isolated slab with 4 metal-atom layers built from bulk ferroelectric Pca21 ZrO<sub>2</sub> in the (001) orientation, polar axis c, in-plane lattice relaxed, with areas as cut, bare, faces named by its polarization as cut | r²SCAN+rVV10 (remark: not checked against measurements) | energy of the crystal that it was cut from relative to the bulk monoclinic (P21/c) phase: 34.8 meV per cation